{"compound": "glassy Ge–Sb–Te (13 at.% Ge, 55 at.% Sb and 32 at.% Te)", "method": "r²SCAN with HSE06's shift", "remark": "a learned potential made the glass; this method failed a lab check: Tauc gap, between like materials", "calculated Tauc gap [eV]": 0.362}
{"compound": "amorphous Ti46Ge33Ta21 oxide", "method": "r²SCAN with HSE06's shift", "remark": "a learned potential made the glass", "calculated Tauc gap [eV]": 4.432, "refractive index at 633 nm": 2.048}
{"compound": "amorphous Sb43S57", "method": "r²SCAN with HSE06's shift", "remark": "a learned potential made the glass; this method failed a lab check: Tauc gap, between like materials", "calculated Tauc gap [eV]": 1.532}
{"compound": "amorphous Al76Hf17Si7 oxynitride with 8% N", "method": "r²SCAN with HSE06's shift", "remark": "a learned potential made the glass", "calculated Tauc gap [eV]": 5.368, "refractive index at 633 nm": 1.801}
{"compound": "glassy As–Sb–Te (18 at.% As, 29 at.% Sb and 53 at.% Te)", "method": "r²SCAN with HSE06's shift", "remark": "a learned potential made the glass; this method failed a lab check: Tauc gap, between like materials", "calculated Tauc gap [eV]": 0.534}
{"compound": "glassy Ge–As–Se (36 at.% Ge, 29 at.% As and 35 at.% Se)", "method": "r²SCAN with HSE06's shift", "remark": "a learned potential made the glass; this method failed a lab check: Tauc gap, between like materials", "calculated Tauc gap [eV]": 0.786}
{"compound": "glassy TaHfAlOx (Ta:Hf:Al = 57:29:14)", "method": "r²SCAN with HSE06's shift", "remark": "a learned potential made the glass", "calculated Tauc gap [eV]": 4.804, "refractive index at 633 nm": 2.053}
{"compound": "glassy Si–Te–Se (28 at.% Si, 65 at.% Te and 7 at.% Se)", "method": "r²SCAN with HSE06's shift", "remark": "a learned potential made the glass; this method failed a lab check: Tauc gap, between like materials", "calculated Tauc gap [eV]": 1.237}